Calculated properties

Task: estimate the DFT-LDA result for orthorhombic TiGeTe₄ (P2₁2₁2, No. 18) (remark: doubtful: the cell and its end members may not have kept one structure).
Answer: enthalpy of mixing ΔH_mix from the Pbcn end members GeTe₂ and TiTe₂ 1.096 meV/atom